| Formula | Symmetry | Functional | Bulk modulus [GPa] |
|---|---|---|---|
| (XeF$_2$)(IF$_5$) | I4/m | r2SCAN+rVV10 | 18 |
| PbTa$_4$O$_{11}$ | R32 | DFT (r2SCAN) | 183 |
| Tl$_3$AsS$_3$ | R3m | r2SCAN+rVV10 | 26 |
| Mg$_5$ZnSn | P4/mmm | DFT (r2SCAN) | 47 |
| AgPtRhO4 | Imma | DFT (r2SCAN) | 167 |
| Hf$_5$Pd$_3$ | P4/mmm | DFT (r2SCAN) | 141 |
| B$_2$Co$_2$Pr | I4/mmm, no. 139 | DFT (r2SCAN) | 149 |
| Sc$_4$Co$_3$Ru | P4/mmm | DFT (r2SCAN) | 106 |